Simulation summary

compound & symmetry & system & functional & result \\
\hline
CoC₂O₄·2H₂O & No. 15 & (100) surface plane, outermost layer H, subsurface O & r2SCAN+U+rVV10 & change in distance of the outermost H atoms from the slab midplane on relaxation -0.09 Å \\
Rb₂Se₅ & No. 19 & (101) surface plane, outermost layer Se, subsurface Se, Se and RbSe & r2SCAN+rVV10 & change in distance of the outermost Se atoms from the slab midplane on relaxation -0.51 Å \\